GGA-PBEsol predicts that a neutral Ti-on-Hf antisite (site 3 of 5) in Hf5Ti3C8 (space group P1) (48-atom cell) has a density of states within about 0.4 eV of the Fermi level of 0.163 states/eV per atom.

OFR2 gives Lu substituting for Y in Mg3La4Y (space group P4/mmm) (1 in 4) a density of states within about 0.4 eV of the Fermi level of 1.235 states/eV per atom.

GGA-PBEsol predicts that Mg₆LaIn₂ (space group P4/mmm) has a density of states within about 0.4 eV of the Fermi level of 0.416 states/eV per atom.

GGA-PBEsol predicts that Ag₂Al (space group P2/m) has a density of states within about 0.4 eV of the Fermi level of 0.238 states/eV per atom.

GGA-PBEsol gives an Al-on-Co substitution in CoNiSi₄ (space group Pmmn) (on 1 of 4 sublattice sites) a density of states within about 0.4 eV of the Fermi level of 0.326 states/eV per atom.

HSE06 hybrid DFT predicts that a neutral H interstitial in CaAu₂ (space group Imma) (24 atoms per supercell) has a density of states within about 0.4 eV of the Fermi level of 0.275 states/eV per atom.

vdW-DF-cx predicts that a neutral Hf-on-Sc antisite defect (next to 12 Al and 4 Sc) in Sc₃HfAl₈ (space group Cm) (36 atoms per supercell) has a density of states within about 0.4 eV of the Fermi level of 0.466 states/eV per atom.

GGA-PBEsol predicts that Nb substituting for Sc in CaScPt2Ga2 (space group P-3m1) (1 in 6) has a density of states within about 0.4 eV of the Fermi level of 0.592 states/eV per atom.

optPBE-vdW gives B1 titanium monocarbide a density of states within about 0.4 eV of the Fermi level of 0.161 states/eV per atom.

DFT-LDA gives ordered Ta₀.₅Nb₀.₅N (space group P3m1) a density of states within about 0.4 eV of the Fermi level of 0.207 states/eV per atom.

HSEsol gives Mg₂Sc₆C (space group Fm3̄m) a density of states within about 0.4 eV of the Fermi level of 0.686 states/eV per atom.

r2SCAN meta-GGA predicts that CrTi₂NbN₄ (space group P2/m) has a density of states within about 0.4 eV of the Fermi level of 0.464 states/eV per atom, a spin polarisation near the Fermi level of 9.18 % and a largest spin moment on one atom of 2.329 μB.

r2SCAN+SOC gives Y substituting for Au in Nb3Au2 (space group I4/mmm) (1 in 10) a density of states within about 0.4 eV of the Fermi level of 0.673 states/eV per atom.

GGA-PBEsol predicts that ordered WAl₀.₅In₀.₅O₄ (space group Pmmm) has a density of states within about 0.4 eV of the Fermi level of 0.261 states/eV per atom.

HSEsol gives a neutral Au vacancy defect (next to 10 Au and 2 Cu) in Au₅Cu (space group P6̄2m) (36 atoms per supercell) a density of states within about 0.4 eV of the Fermi level of 0.278 states/eV per atom.

HSE06 hybrid DFT predicts that a neutral Sb vacancy defect (4-fold site) in Ca₂Rh₄InSb₃ (space group P4̄m2) (30 atoms per supercell) has a density of states within about 0.4 eV of the Fermi level of 0.446 states/eV per atom.